Simulation summary

Compound & System & Method & Remark & Result \\
\hline
an O vacancy near the interface of HfO2/SiO2 on Si(001) & 2.3 Å into the amorphous SiO2 from interface 3, the second interface of SiO2 with HfO2, at a site bonded to 2 Si & HISS & one site in one model; a metastable level in HSE06; includes a wider rearrangement of the stack; not converged with the cell's size; the same calculation in HSE06 missed its lab check & trap energy ET − EV for the +2/+1 transition, referenced to the Si valence band 1.23 eV \\
N occupying a lattice site of Si with additional H near the interface between a film of Si3N4 and its Si(001) substrate & depth in Si = 2.1 Å, relative to interface 1 & r²SCAN & one site in one model; one charge is only metastable; includes a wider rearrangement of the stack; the same calculation in HSE06 missed its lab check & trap energy ET − EV for the +2/+1 transition, referenced to the Si valence band -0.14 eV; trap energy ET − EV for the +2/0 transition, referenced to the Si valence band -0.54 eV; trap energy ET − EV for the +1/0 transition, referenced to the Si valence band -0.95 eV \\
silicon monovacancy near the interface of Si4O5N2 with the (001) face of silicon & 3.4 Å on the Si side of interface 1, site bonded to 4 Si atoms & HSE & one site in one model; one charge is only metastable; a nearby site is lower; a lower state of another sort isn't counted; this method missed its lab check & trap energy ET − EV for the +2/+1 transition, referenced to the Si valence band -0.14 eV; CTL (+2/+1) depth below the Si CBM 1.27 eV; +2/+1 CTL referenced to the VBM of amorphous Si4O5N2 2.36 eV; (+2/+1) charge transition level below the CBM of amorphous Si4O5N2 3.64 eV \\
interstitial H near the interfaces of the Hf0.5Zr0.5O2/SiO2/Si(001) structure & 2.3 Angstrom into the amorphous Hf0.5Zr0.5O2 layer from interface 2, the first SiO2–Hf0.5Zr0.5O2 interface, bonded to 1 O at charge +1, to 2 Hf at charge -1 & HISS & one site in one model; a metastable level in HSE06; includes a wider rearrangement of the stack; the H stays a proton, with its electrons on the stack's own atoms; the same calculation in HSE06 missed its lab check & trap energy ET − EV for the 0/-1 transition, referenced to the Si valence band 0.32 eV \\
N on Si's site near the interface of SiO2 on Si(001) (model 2) & depth in Si = 8.3 Å, relative to interface 1 & r²SCAN & one site in one model; the same calculation in HSE06 missed its lab check & trap energy ET − EV for the +1/0 transition, referenced to the Si valence band 0.08 eV; trap energy ET − EV for the 0/-1 transition, referenced to the Si valence band 0.67 eV \\
a Si vacancy near the interface of HfO2 on Si(001) & 1.6 Å into the Si from interface 2, the lower (001) face of Si against HfO2, at a site bonded to 4 Si & TASK & one site in one model; one charge is only metastable; a nearby site is lower; a lower state of another sort isn't counted; includes a wider rearrangement of the stack; not converged with the cell's size; a charge may be bound only by the small cell; the same calculation in HSE06 missed its lab check & trap energy ET − EV for the 0/-1 transition, referenced to the Si valence band -0.03 eV \\